First-principles data

crystal; space group; theory; result
Au₇In₂Ga₂; C2/m; DFT-r2SCAN; "plasma frequency 5.53 eV; Fermi-surface rms average of v_F 9.73 ×10⁵ m/s; ρ_0 × λ 16.5 ×10⁻¹⁶ Ω m²; minimum plasma frequency 4.59 eV; max. plasma freq. 6.74 eV; figure of merit ρλ along the optimal transport axis 11.7 ×10⁻¹⁶ Ω m²"
ZrV2Se4; Cm; DFT-r2SCAN; "hole effective mass at 4° from the normal to the bc plane 2.6 m_0; hole mass along the b-axis 2.9 m_0; effective mass of holes at 4° to the c-axis 4.0 m_0"